{"compound": "BiMnF6", "space_group": "R-3", "method": "LDA", "calculated Eg [eV]": 0.00}
{"compound": "marcasite FeTe2", "space_group": "Pnnm", "method": "r2SCAN", "ρ_calc [g/cm^3]": 8.143, "⟨dNN⟩ [angstrom]": 2.552, "lattice constant a [angstrom]": 5.243, "cell length b [angstrom]": 6.241, "c [angstrom]": 3.877, "⟨d⟩ from the Te site to its 4 NNs [angstrom]": 2.648, "observed": "density = 8.094 g/cm³ (300 K), a = 5.26 Å (ε, oP6, on the paper's own axes)"}
{"compound": "HfZr2S5Te", "space_group": "P1", "system": "+2% biaxial strain in the (001) plane", "method": "HSE06+D3", "lattice constant a [angstrom]": 6.529, "cell length b [angstrom]": 6.531, "c [angstrom]": 7.311, "ρ_calc [g/cm^3]": 4.655, "⟨dNN⟩ [angstrom]": 2.590, "shortest bond length from Hf to its first coordination sphere [angstrom]": 2.540}
{"compound": "rhombohedral ordered CGe0.5Si0.5", "space_group": "R3m", "system": "(0001) plane strained biaxially by -3%", "method": "GFN1-xTB (tight binding)", "electronic DOS in a window of about ±0.2 eV centered on the Fermi energy [states/eV per atom]": 0.258}